Computed values

With HSE06 + SOC, we obtain for positive charge carriers (holes) in Cd1 Mg2 Se4 Zn1 in I-42m, tetragonal a maximum S²σ/τ at 300 K of 8.4 ×10¹⁰ W/(m K² s), a maximum S²σ/τ at 600 K of 27 ×10¹⁰ W/(m K² s) and a maximum S²σ/τ at 900 K of 48 ×10¹⁰ W/(m K² s).
Calculations on hexagonal LaBr3 in P63/m, hexagonal (at 300 K) with r2SCAN+rVV10 yield a median speed of the phonons responsible for heat conduction along the easiest heat-flow direction of 1.4 km s⁻¹ and a median lifetime of heat-carrying phonons along the direction of highest thermal conductivity of 4.5 ps.